Bi2Ca3Ba3SbH3 [R32, #155], at 4 GPa
functional: HSE06
volume per atom: 26.3 A^3/atom

GaCd2CsSe4 [I-42m, #121]
functional: SevenNet-0 (machine-learned potential)
volume per atom: 31.2 A^3/atom

BeCN2 [I-4m2]
functional: PET-OMat-S (machine-learned potential)
volume per atom: 9.6 A^3/atom

Y6InBiO2 [Fm-3m], +1% uniaxial strain along [110]
functional: r²SCAN
volume per atom: 22.0 A^3/atom

Sr3ZnGa3Si2 [P-62m]
functional: TM
volume per atom: 22.4 A^3/atom

MgSe [Cm, #8]
functional: HSE06
volume per atom: 26.4 A^3/atom

RhTi2 [I4/mmm, #139], -3.6% biaxial strain in the (001) plane
functional: PBEsol
volume per atom: 14.4 A^3/atom

AuCu6Ge [P-6m2]
functional: PBEsol
volume per atom: 12.5 A^3/atom